Simulation summary

## Cu4OI2 (No. 121)
r²SCAN+rVV10 results
net magnetic moment μ: 0.00 μB/atom

## BaWC2 (P1)
r²SCAN+rVV10 results
remark: the magnetic order is undecided
net magnetic moment μ: 0.01 μB/atom

## ordered ZnZr0.5Ti0.5Te3 (No. 164)
r²SCAN+rVV10 results
net magnetic moment μ: 0.00 μB/atom

## IrNiO3 (No. 2)
r²SCAN+U results
net magnetic moment μ: 0.00 μB/atom